With optB88-vdW//r2SCAN+rVV10, we obtain for the reaction O-H* + GeH4 → O-GeH3* + H2 on amorphous Al2O3 with 7.2 OH/nm² (in-plane cell area 1.11 nm²) (remark: r2SCAN+rVV10 missed its lab check on barriers; a higher saddle may lie on the way; a lower path may exist; one patch of a glass that a learned potential made; other bonds change too; the slab has a lower form) a transition-state energy referenced to the reactants at infinite separation of 1.25 eV. Calculations on the reaction O-Mo(NtBu)2(NMe2)* + H → O-Mo(NtBu)2* + HNMe2 (ligand's removal by a hydrogen atom; following O-H* + Mo(NtBu)2(NMe2)2 → O-Mo(NtBu)2(NMe2)* + HNMe2; the grafted Mo is bonded to one O of the surface) on alpha-cristobalite SiO2 (101) surface, single silanol coverage 4.9 /nm² (in-plane supercell area 1.63 nm²) with r2SCAN+rVV10 (remark: not checked against measurements) yield an apparent barrier referenced to separated reactants of -0.68 eV, an E_a,rev (from adsorbed products) of 1.44 eV and an energetic span δE, max(E_j − E_i) with state j after state i, desorption included of 1.45 eV. With optB88-vdW//r2SCAN+rVV10, we obtain for the reaction [C4H9N]H* + HfCp(NMe2)3 → [C4H9N]Hf(C5H5)(NMe2)2* + HNMe2 (HfCp(NMe2)3 = (cyclopentadienyl)tris(dimethylamido)hafnium) at a full inhibitor layer of butylamine (bound by BuNH2 + OH* → C4H10N* + H2O; 4.2 per nm²) on amorphous HfO2 with 6.7 OH/nm² (in-plane cell area 1.19 nm²) (remark: not checked against measurements; a higher saddle may lie on the way; one patch of a glass that a learned potential made) a transition-state energy referenced to the reactants at infinite separation of 1.96 eV and a barrier height measured from the adsorbed state of 3.08 eV. With optB88-vdW//r2SCAN+rVV10, we obtain for the reaction [C3H7O]* + Ru(EtCp)2 → EtCp* + [C3H7O]Ru(EtCp) (Ru(EtCp)2 = bis(ethylcyclopentadienyl)ruthenium) at a full inhibitor layer of isopropanol (bound by iPrOH → C3H7O* + ½ H2; 5.0 per nm²), less one molecule per cell, on bare TiN(100) surface (in-plane cell area 1.78 nm²) (remark: not checked against measurements; from a constrained structure, not a true saddle) a transition-state energy referenced to the reactants at infinite separation of 4.99 eV and a barrier height measured from the adsorbed state of 5.97 eV. With r2SCAN+rVV10, we obtain for the reaction [C6H4N3]* + Mo(CO)6 → [C6H4N3]Mo(CO)5* + CO at a full inhibitor layer of benzotriazole (bound by benzotriazole + NH2* → C6H4N3* + NH3; 3.4 per nm²), less one molecule per cell, on amorphous Si3N4 film surface with NH2 and NH site densities of 4.3 and 4.3 nm⁻², respectively (in-plane cell area 1.16 nm²) (remark: not checked against measurements; an unconfirmed saddle; its edge-sharing tetrahedra may be unusually reactive; one patch of a glass that a learned potential made; the slab has a lower form) a transition-state energy referenced to the reactants at infinite separation of 0.73 eV and a barrier height measured from the adsorbed state of 1.42 eV. Calculations on the reaction O-Zr(NMe2)3* + O3 → O-Zr(NMe2)2(NMeCH2-OOOH)* (oxidant's insertion; following O-H* + Zr(NMe2)4 → O-Zr(NMe2)3* + HNMe2; the grafted Zr is bonded to two O of the surface) on hydroxylated monoclinic-phase ZrO2 (-111), bridging OH site density 4.5 per nm² (in-plane supercell area 1.33 nm²) with HSE06-D3(BJ)//r2SCAN+rVV10 (remark: not checked against measurements; a higher saddle may lie on the way; a lower path may exist; one determinant describes ozone poorly) yield an apparent barrier referenced to separated reactants of -0.19 eV and a reverse barrier height E_b,rev of 2.08 eV. With r2SCAN+rVV10, we obtain for the reaction [C4H9S]* + Ru(EtCp)2 → EtCp* + [C4H9S]Ru(EtCp) (Ru(EtCp)2 = bis(ethylcyclopentadienyl)ruthenium) at a full inhibitor layer of butanethiol (bound by BuSH → C4H9S* + ½ H2; 5.9 per nm²) on clean molybdenum (110) surface (in-plane cell area 1.54 nm²) (remark: not checked against measurements; a structure isn't fully relaxed; an inhibitor lifts off the surface, over an unknown barrier; from a constrained structure, not a true saddle) a transition-state energy referenced to the reactants at infinite separation of 8.75 eV and a barrier height measured from the adsorbed state of 9.27 eV. With optB88-vdW//r2SCAN+rVV10, we obtain for the reaction Hf(NMe2)4 → C8H23HfN4* + H* (by C-H scission; Hf(NMe2)4 = tetrakis(dimethylamido)hafnium) at a full inhibitor layer of butanal (bound by butanal → C4H7O* + ½ H2; 4.0 per nm²) on clean tungsten (110) surface (in-plane cell area 1.48 nm²) (remark: not checked against measurements; an unconfirmed saddle) a transition-state energy referenced to the reactants at infinite separation of 0.55 eV, a barrier height measured from the adsorbed state of 1.46 eV and an E_TS(inhibited) − E_TS(uninhibited), each at its best site of 3.48 eV. With optB88-vdW//r2SCAN+rVV10, we obtain for the reaction Hf(NMe2)4 → C8H23HfN4* + H* (by C-H scission; Hf(NMe2)4 = tetrakis(dimethylamido)hafnium) at a full inhibitor layer of acetic acid (bound by AcOH → C2H3O2* + ½ H2; 6.7 per nm²) on clean copper (111) surface (in-plane cell area 1.48 nm²) (remark: not checked against measurements; the inhibitors move aside, over an unknown barrier) a transition-state energy referenced to the reactants at infinite separation of 0.52 eV, a barrier height measured from the adsorbed state of 1.27 eV and an E(adsorbed products) − E(separated reactants) of -0.50 eV. With optB88-vdW//r2SCAN+rVV10, we obtain for the reaction Ru(tmm)(CO)3 → Ru(tmm)(CO)2* + CO* (Ru(tmm)(CO)3 = tricarbonyl(trimethylenemethane)ruthenium) at a full inhibitor layer of bis(dimethylamino)dimethylsilane (bound by SiMe2(NMe2)2 → SiC6H17N2* + ½ H2; 1.9 per nm²), less one molecule per cell, on clean ruthenium (0001) surface (in-plane cell area 1.57 nm²) (remark: not checked against measurements; from a constrained structure, not a true saddle) a transition-state energy referenced to the reactants at infinite separation of -2.62 eV, a barrier height measured from the adsorbed state of -0.13 eV and an E_TS(inhibited) − E_TS(uninhibited), each at its best site of 0.53 eV. With r2SCAN+rVV10, we obtain for the reaction Sc-O + H2O → Sc-OH + H-O of one molecule with one Sc-O bond in amorphous phase of Sc2O3 (at one 2.11 Å bond picked for a low transition state and for a low product, with the attacked Sc bonded to 6 O, and the leaving O to 4 Sc at angles of 101°, 104° and 113° to the bond) (remark: barely checked against measurements; a learned potential made the glass; probably about 0.2 eV too low, to judge by coupled cluster on molecules; the search is unsure in glasses with a metal; the attacked bond doesn't fully break) a transition-state energy relative to the gas-phase molecule and pristine glass of -0.17 eV and an E_act with respect to the molecule's most favorable state next to the bond of 0.59 eV. Calculations on the reaction B-O + HCl → B-Cl + H-O of one molecule with one B-O bond in B/P co-doped amorphous silica (3 B and 2 P per 14 Si, Si28B6P4O75 supercell) (single representative site, bond length 1.35 Å, bond angle 142° at the leaving O, nearest neighbors 3 O for the attacked B and 1 B and 1 Si for the leaving O) with PBE0-D3(BJ) on r2SCAN+rVV10 geometries (remark: barely checked against measurements; the glass is a bond-switching model; probably about 0.2 eV too low, to judge by coupled cluster on molecules; the highest of 2 saddles) yield a transition-state energy relative to the gas-phase molecule and pristine glass of 1.53 eV and an E_act with respect to the molecule's most favorable state next to the bond of 1.67 eV.